Calculated properties

cubic CaTiO$_3$ / PW91 / compression modulus 177 GPa [experiment: CaTiO3 (perovskite, Pnma): bulk modulus 177 GPa (adiabatic aggregate value)]
HgZnSeTe (P3m1) / PET-MAD-S 1.6 (machine-learned potential) / average volume per atom 29 A^3/atom
Mg2STe (P3m1) / DFT-PBEsol / lattice constant a 4.293 angstrom / cell parameter along the c axis 13.80 angstrom / crystal density 3.141 g cm⁻³ / mean nearest-neighbour (NN) spacing 2.553 angstrom / distance from tellurium to the closest atom in its first coordination shell 2.711 angstrom / first-shell Te bond distance (max.) 2.806 angstrom
Sr$_2$MnS$_4$ (I4/mmm), +1.2% (001) biaxial strain / DFT-PBEsol / lattice constant a 4.591 angstrom / cell parameter along the c axis 14.64 angstrom / crystal density 3.856 g cm⁻³ / mean nearest-neighbour (NN) spacing 2.488 angstrom / distance from strontium to the closest atom in its first coordination shell 2.900 angstrom / first-shell Sr bond distance (max.) 3.261 angstrom
FeCoPtNi (Pmmm) / PW91 (remark: doubtful: it includes the strain energy of another functional's geometry) / ΔE$_f$ -0.1 eV/atom
Cs$_2$TeCl$_6$ (Fm-3m), under 1 GPa / DFT-PBE / theoretical smallest valence-to-conduction band gap at the same k-point 2.690 eV
Ga$_2$Al$_2$NAs$_3$ (Cm) / PBE+D3(BJ) / ΔE$_f$ -0.3 eV/atom
K$_3$TaBi$_2$O$_9$ (P4/mmm) / DFT (r2SCAN) / ΔE$_f$ -1.8 eV/atom
SnSe, 2D sheet / hybrid DFT (HSE06) (remark: doubtful) / ionization energy 6.7 eV
A15 Mo$_3$Ge / DFT-PBE / average volume per atom 15 A^3/atom
SbB$_3$N$_4$ (Pmm2) / PW91 / mean density of states in a window of roughly ±0.2 eV centred on E$_F$ 0.216 states/eV per atom
Ta$_2$NbRu$_3$ (P4/mmm), [100], [001] shear strain component = +2.25% / PET-MAD-S 1.6 (machine-learned potential) / ΔE vs. the undeformed cell 1.062 meV/atom / shear stress 0.964 GPa
CaHgF$_2$I$_2$ (R-3m) / PBE0@PBE / theoretical bandgap energy 4.4 eV
GaAl2PAs2 (I-4m2), +2% biaxial strain in the (001) plane / DFT (r2SCAN) / frequency of the lowest Γ-point optical mode (negative values denote imaginary frequencies) 98.23 cm^-1
Ga-I, -3.6% (001) biaxial strain / DFT (LDA) / theoretical bandgap energy 0.0 eV [experiment: unstrained Ga (Cmce): band gap 0 eV (a metal, no gap)]
TaNb$_3$N$_4$ (Pmm2), ε_[010] = -1.5%, uniaxial / SCAN (remark: doubtful) / directionally averaged hole effective mass (harmonic mean) 0.171 m₀